Calculated properties

Q: What does PW6B95-D3(BJ)//ωB97X-D3(BJ) give for the gas-phase reaction PtHF5 + H2 → PtH2F4 + HF (remark: the same calculation in ωB97M-V missed its lab check on transition metals' reaction enthalpies; a species has a lower, rearranged form; strong spin-orbit coupling is left out)?
A: The ΔH_rxn at 298 K is -461.8 kJ mol⁻¹.

Task: estimate the r2SCAN result for Gd incorporated on the Mg sublattice in normal spinel magnesium aluminate.
Answer: N_unpaired (excluding 4f, q = +1) 0.0 and N_unpaired (excluding 4f, q = 0) 1